Calculated properties

amorphous indium zinc oxide with an atomic In:Zn ratio of 1:5, O atom (bonded to 4 Zn; 2.49 Å from the defect) at an O vacancy holding one H (charge -1; as H on metal; the missing O was bonded to 4 Zn; nearest metals Zn at 1.9 Å, Zn at 1.9 Å, Zn at 2.0 Å, Zn at 2.5 Å and In at 3.0 Å); r²SCAN (remark: not checked against measurements; a learned potential made the glass; it may ionize in a larger cell; metals trap two of the electrons, and in HSE06 such forms are almost never as stable as charge +1; without the cell's charged background, about 0.2 eV higher per unit of positive charge; with the core hole its sign may differ); initial-state contribution to the O 1s binding energy shift from the average over O atoms in the defect-free film: 0.21 eV; O 1s BE shift (initial state only, same atom, defective minus pristine): 0.39 eV
amorphous gallium zinc oxide with an atomic Ga:Zn ratio of 1:2, O atom (bonded to 1 Ga and 3 Zn; 3.95 Å from the defect) at interstitial H (charge -1; as a hydroxyl; nearest metals Ga at 2.4 Å, Zn at 2.4 Å, Zn at 2.5 Å, Zn at 2.6 Å and Zn at 2.7 Å); r²SCAN (remark: not checked against measurements; a learned potential made the glass; metals trap two of the electrons, and in HSE06 such forms are almost never as stable as charge +1; without the cell's charged background, about 0.2 eV higher per unit of positive charge; with the core hole its sign may differ); initial-state contribution to the O 1s binding energy shift from the average over O atoms in the defect-free film: 0.60 eV; O 1s BE shift (initial state only, same atom, defective minus pristine): 0.21 eV